DFT results

formula & space group & theory & shear modulus G [GPa] & elastic modulus [GPa] & Poisson coefficient & density [g/cm^3] & modulus of hydrostatic compression [GPa] & universal anisotropy index A^U \\
\hline
Ca2Mg3Si4 & #12 & DFT (r2SCAN) & 34.5 & 86.4 & 0.25 & 2.29 & 57.8 & 0.24 \\
SrCuO2(O2) & #2 & DFT (r2SCAN) & 25.5 & 67.3 & 0.32 & 4.50 & 58.0 & 2.1 \\